vdW-DF2 run on EtOH adsorbed on bare TiN(111), ending in Ti, coverage 1.08 per nm², intact (remark: at best metastable, as a reacted form is lower in r2SCAN+rVV10) finished: shortest bond from adsorbate O to surface Ti = 2.37 Å